hydroxylated monoclinic HfO2(001), with 7.6 bridging OH per nm², Hf atom (in C3H8HfN; bonded to N, and to 4 O of the surface) of the adsorbed product of the step O-H* + (O)2Hf(NEtMe)2* → (O)3Hf(NEtMe)* + HNEtMe (earlier: Hf(NEtMe)4 binds at O-H and loses NEtMe as HNEtMe, then the grafted group loses NEtMe as HNEtMe to another O-H), coverage 0.95 per nm² by r2SCAN ΔSCF on r2SCAN+rVV10 geometries (remark: not checked against measurements; the product may have lower forms; less sure for a transition metal in a compound) -> Hf 4f7/2 core-level shift with respect to Hf bound to 4 N in gas-phase TEMAH 0.85 eV, ΔBE_initial(Hf 4f7/2) vs. Hf bonded to 4 N in gaseous Hf(NEtMe)4 1.47 eV, final-state effect on the Hf 4f7/2 core-level binding-energy shift relative to Hf bonded to 4 N in gas-phase tetrakis(ethylmethylamido)hafnium (TEMAH) -0.62 eV